{"formula": "bare Mo(110) versus chlorinated monoclinic HfO2(-111), with 2.3 terminal Cl and 6.9 bridging Cl per nm²", "case": "initial uptake of bis(ethylbenzene)molybdenum with no inhibitor, precursor at 10 Pa", "xc": "transition-state theory on r2SCAN+rVV10 (no better than guessing on published processes)", "remark": "this method missed its lab check on sticking probabilities; first steps on ideal surfaces, not a film's selectivity; this approach missed its lab check on selectivity; uptake on Mo(110) may be too high; uptake on chlorinated HfO2 may be too low", "log10 of the adsorption rate ratio Mo(110)/chlorinated HfO2 at 150 °C": 15.0, "log10 of the adsorption rate ratio Mo(110)/chlorinated HfO2 at 250 °C": 13.0, "log10 of the adsorption rate ratio Mo(110)/chlorinated HfO2 at 350 °C": 11.6}